DFT results

Compound; Method; Remark; Result
amorphous 67.5SiO2-10.7K2O-7.7Al2O3-14.2GeO2 (mol%); r2SCAN+rVV10; a learned potential made the glass; "ρ 2.428 g/cm^3; modulus of elasticity 52.8 GPa; average coordination number of the cations 4.57; mean nearest-neighbour bond distance 2.020 Å; formation energy relative to the pure elements -2.78 eV/atom"
amorphous Si0.72La0.28O1.447N0.276; a learned potential; -; "ρ 3.692 g/cm^3; atomic number density 70.28 atoms/nm³; average coordination number of the cations 4.846"
amorphous Si35C30H35 (2.378 g/cc); r2SCAN with HSE06's shift; "a learned potential made the glass; this method failed a lab check: refractive index"; RI at 633 nm 2.455
amorphous Si60C10H30 (1.992 g/cc); r2SCAN+rVV10; a learned potential made the glass; "modulus of elasticity 77.2 GPa; average coordination number 3.97; mean nearest-neighbour bond distance 2.302 Å; formation energy relative to the pure elements 0.153 eV/atom; P -0.15 GPa"
amorphous 46.4GeO2-29.8TiO2-10.5Nb2O5-13.3HfO2 (mol%); DFT (r2SCAN); a learned potential made the glass; dielectric constant κ (static) 13.0
amorphous Ge16Se84; r2SCAN with HSE06's shift; a learned potential made the glass; RI at 1550 nm 2.533
amorphous 50ZnO-30SiO2-20GeO2 (mol%); DFT (r2SCAN); a learned potential made the glass; dielectric constant κ (static) 8.98
amorphous 78SiO2·22ZrO2; r2SCAN with HSE06's shift; a learned potential made the glass; "calculated optical band gap Eg from the Tauc plot 5.81 eV; RI at 633 nm 1.600"